{"compound": "SnGeSe2", "system": "sheet, +1.2% biaxial strain in its plane", "method": "HSEsol", "VBM depth below vacuum [eV]": 5.29}
{"compound": "LaOBiS2", "system": "sheet, biaxial in-plane strain ε = +2%", "method": "DFT-PBE", "VBM depth below vacuum [eV]": 5.40}
{"compound": "SnSSe", "system": "sheet", "method": "DFT-PBE", "remark": "doubtful", "VBM depth below vacuum [eV]": 6.07}
{"compound": "SnCdSe2", "system": "sheet", "method": "HSE06@PBE", "remark": "doubtful", "VBM depth below vacuum [eV]": 5.87}
{"compound": "SnPtSe4", "system": "sheet, +2.4% uniaxial strain in its plane, at right angles to a shortest lattice vector, other dimensions held", "method": "DFT-PBE", "VBM depth below vacuum [eV]": 5.52}
{"compound": "Zn2PI", "system": "sheet", "method": "PBE+D3(BJ)", "remark": "doubtful", "VBM depth below vacuum [eV]": 3.94}
{"compound": "ordered Hg0.5Zn0.5Cl2", "system": "sheet, +3% in-plane uniaxial strain perpendicular to the shortest lattice vector, other dimensions fixed", "method": "HSE06@PBE", "VBM depth below vacuum [eV]": 8.55}
{"compound": "W3S5Se", "system": "sheet, +2.25% uniaxial strain along a shortest lattice vector", "method": "BLYP", "remark": "doubtful", "VBM depth below vacuum [eV]": 5.21}
{"compound": "Bi3SbS6", "system": "sheet", "method": "DFT (LDA)", "remark": "doubtful", "VBM depth below vacuum [eV]": 6.28}
{"compound": "Bi2SeTe2", "system": "sheet", "method": "DFT-HSE06", "remark": "doubtful", "VBM depth below vacuum [eV]": 6.33}
{"compound": "InGaSSe", "system": "sheet, biaxial in-plane strain ε = -1%", "method": "MS2", "remark": "doubtful", "VBM depth below vacuum [eV]": 5.83}
{"compound": "In3GaSe3S", "system": "sheet, biaxial in-plane strain ε = +0.75%", "method": "DFT-HSE06", "VBM depth below vacuum [eV]": 6.43}
{"compound": "Ga2Sb4Te9", "system": "sheet", "method": "DFT-PBEsol", "VBM depth below vacuum [eV]": 4.69}
{"compound": "ScSnSbS4", "system": "sheet", "method": "WC", "remark": "doubtful", "VBM depth below vacuum [eV]": 5.35}
{"compound": "ordered Cd0.25Mg0.75O", "system": "sheet", "method": "WC", "remark": "doubtful", "VBM depth below vacuum [eV]": 4.63}
{"compound": "WMoS2Te2", "system": "sheet", "method": "DFT-PBEsol", "remark": "doubtful", "VBM depth below vacuum [eV]": 5.04}
{"compound": "BiSbSeTe2", "system": "sheet", "method": "DFT (LDA)", "VBM depth below vacuum [eV]": 5.31}
{"compound": "Al6Te3SeS2", "system": "sheet", "method": "DFT (LDA)", "remark": "doubtful", "VBM depth below vacuum [eV]": 5.68}
{"compound": "ordered GeS0.5Se0.5", "system": "sheet, +4% uniaxial strain along the shortest lattice vector, other dimensions fixed", "method": "LAK", "remark": "doubtful", "VBM depth below vacuum [eV]": 4.70}
{"compound": "ZrTi2S6", "system": "sheet", "method": "vdW-DF-cx", "VBM depth below vacuum [eV]": 6.01}
{"compound": "Bi5SbTe9", "system": "sheet", "method": "HSE06@PBE", "VBM depth below vacuum [eV]": 5.60}
{"compound": "Sn2SO", "system": "sheet", "method": "HSE06@PBE", "remark": "doubtful", "VBM depth below vacuum [eV]": 5.39}
{"compound": "Sc2SeTe2", "system": "sheet", "method": "revPBE", "VBM depth below vacuum [eV]": 5.30}
{"compound": "PbTiBr6", "system": "sheet, uniaxial Δa/a_0 = +3.2%, with a the shortest lattice vector", "method": "DFT (LDA)", "VBM depth below vacuum [eV]": 6.80}
{"compound": "AuI (gold(I) iodide)", "system": "sheet", "method": "PBE0@PBE", "VBM depth below vacuum [eV]": 5.98}
{"compound": "Bi2Sb4Te9", "system": "sheet", "method": "HSE06@PBE", "VBM depth below vacuum [eV]": 5.33}
{"compound": "ZrSnS4", "system": "sheet, biaxial in-plane strain ε = -0.5%", "method": "WC", "VBM depth below vacuum [eV]": 6.48}
{"compound": "CaPb3I8", "system": "sheet, biaxial in-plane strain ε = +3%", "method": "PBE+D3(BJ)", "VBM depth below vacuum [eV]": 6.58}
{"compound": "InS (indium monosulfide)", "system": "sheet, +3.2% in-plane uniaxial strain perpendicular to the shortest lattice vector", "method": "DFT (LDA)", "VBM depth below vacuum [eV]": 6.49}
{"compound": "IrBr3 (iridium(III) bromide)", "system": "sheet", "method": "DFT-PBE", "VBM depth below vacuum [eV]": 5.65}
{"compound": "CrCl3", "system": "sheet, -1.5% biaxial strain in its plane", "method": "DFT-HSE06", "VBM depth below vacuum [eV]": 8.17}
{"compound": "MoSSe", "system": "sheet, biaxial in-plane strain ε = -2%", "method": "DFT-r2SCAN", "VBM depth below vacuum [eV]": 5.72}